DFT results

HfRuNiSi2 (I-4m2) by RPBE => theoretical bandgap energy 0.00 eV
NbMnGe (P-62m) by DFT-PBE (remark: doubtful: it includes the strain energy of another functional's geometry) => formation energy per atom -0.28 eV/atom
PtPdGe2 (Pmc2_1), in the PtNiGe2 lattice by DFT-PBE => D(E) averaged from about 0.2 eV below to about 0.2 eV above EF 0.233 states/eV per atom
Zn6S4SeTe (P3m1) by DFT (LDA) => formation energy per atom -0.77 eV/atom